{"formula": "tetragonal MgAu2SiTe4", "sg": "I-4, tetragonal", "xc": "DFT (r2SCAN)", "average electron effective mass [m₀]": 0.06}
{"formula": "rhombohedral tricalcium silicate", "sg": "R3m, rhombohedral", "case": "under uniaxial strain of -0.5% in the [0001] direction", "xc": "DFT-PBEsol", "remark": "without LO-TO splitting", "ω_max(Γ) [cm⁻¹]": 949}
{"formula": "tetragonal AlCo2FeC", "sg": "P4/mmm, tetragonal", "xc": "hybrid DFT (HSE06)", "volume [Å^3/atom]": 11}
{"formula": "rhombohedral Au2Mo3Ti3", "sg": "R32, rhombohedral", "xc": "DFT (r2SCAN)", "near-Fermi-level density of states (DOS, window half-width ≈ 0.2 eV) [states/eV per atom]": 0.958}
{"formula": "Ag2CuAsS4", "sg": "I-4", "xc": "DFT (r2SCAN)", "directionally averaged hole effective mass (harmonic mean) [m₀]": 0.318}
{"formula": "orthorhombic PtIrNiV", "sg": "Pmmm, orthorhombic", "xc": "AM05", "net magnetic moment μ [μB per atom]": 0.1}
{"formula": "orthorhombic ordered CaTe0.2Se0.8", "sg": "Immm, orthorhombic", "case": "at 1.5 GPa", "xc": "BLYP", "volume [Å^3/atom]": 28}
{"formula": "cubic magnesium iron hydride", "sg": "Fm-3m, cubic", "xc": "GW (G0W0@PBE)", "theoretical min. direct gap [eV]": 2.949}